[PET-OMat-S (machine-learned potential)] Hf3AuN (Pm-3m), +1% biaxial strain in the (110) plane: volume = 17.2 Å³ per atom
[r²SCAN+D3(BJ)] InB7P6As2 (P3m1), -0.8% biaxial strain in the (0001) plane: lattice constant a = 3.151 Å, lattice constant c = 24.84 Å, density = 4.092 g/cm³, mean distance to the nearest neighbour = 2.002 Å, shortest distance from P to its first shell of neighbours = 1.936 Å, longest distance from P to its first shell of neighbours = 1.974 Å
[MACE-MPA-0 (machine-learned potential)] Co1 Ni3 Pd4 (#160): formation energy = 0.07 eV per atom
[r²SCAN+D3(BJ)] C16H14IN3S2 (P1), at 4.5 GPa: mean electron effective mass = 2.37 electron masses
[TPSS] Au1 In2 Ni3 (#191), (0001)-plane biaxial strain: -0.8%: density of states within about 0.2 eV of the Fermi level = 0.798 states/eV per atom, energy relative to the unstrained cell = 2.111 meV/atom, mean in-plane stress, positive in tension = -2.213 GPa
[LDA] Ge2 Mn3 Pb1 (#191): lowest optical phonon at the zone centre (negative if imaginary) = 80.26 cm⁻¹
[SevenNet-0 (machine-learned potential)] Au6 Pd1 Ti1 (#12): shear modulus (Hill average) = 18.86 GPa, Young's modulus (Hill average) = 54.22 GPa, Poisson's ratio (Hill average) = 0.437, longitudinal speed of sound in a polycrystal = 3.257 km/s, transverse speed of sound in a polycrystal = 1.086 km/s, elastic Debye temperature = 142.1 K
[LC-ωPBE] Na2ScBiSe2S2 (P2/m), +1.5% biaxial strain in the (001) plane, other dimensions held: onset of strong absorption (10 per μm) = 7.692 eV, reflectance at 589 nm = 12.44 %, refractive index at 589 nm = 2.090, extinction coefficient at 589 nm = 0.000, refractive index at 193 nm = 2.573, extinction coefficient at 193 nm = 0.000
[r²SCAN] Mg3 Ru2 Ti3 (#189), cell parameters taken from Ti3Ru2In3: calculated band gap = 0.00 eV
[HSE06] Li7Ga (P-1): elastic Debye temperature = 352.5 K
[r²SCAN] CsAuS2O8 (P-1), on the lattice of RbAuS2O8: calculated band gap = 2.22 eV
[TPSS] In3 Rh2 Y3 Zn1 (#189): density of states within about 0.2 eV of the Fermi level = 0.625 states/eV per atom